DFT results

| Formula | Case | Functional | Remark | Result |
|---|---|---|---|---|
| AlN(0001) with 3/4 ML of F (1 ML = one per top-layer Al atom) | surface Al atom (bonded to 3 N and F; 1.8 Å below the adsorbate-free surface's top heavy atom) beside intact adsorbed HCl, adsorbed at an areal density of 1.00/nm² | PBEsol ΔSCF on r2SCAN+rVV10 geometries | its lab check passed, but had no case like this; the slab has an unscreened polarization field; the slab's own field lowers the top's lines by roughly 0.55 eV against the substrate's; at best metastable, as a reacted form is lower; a bond of the surface opens | Al 2p3/2 relative binding energy (substrate line set to zero) 1.04 eV |
| hydroxylated alpha-phase Al2O3 (0001) with 15.3 × 10¹⁴ bridging OH groups per cm² | Al atom (in C2H5Al; bonded to C, and to 3 O of the surface) of the adsorbed product of the step O-H* + O-AlEt2* → (O)2AlEt* + C2H6 (earlier: AlEt3 monomer binds at O-H and loses Et as C2H6), adsorbed at an areal density of 0.73/nm² | r2SCAN ΔSCF on r2SCAN+rVV10 geometries | its lab check passed, but had no case like this; the product may have lower forms | Al 2p3/2 relative binding energy (substrate line set to zero) -0.38 eV; initial-state Al 2p3/2 chemical shift referenced to the substrate signal -0.66 eV |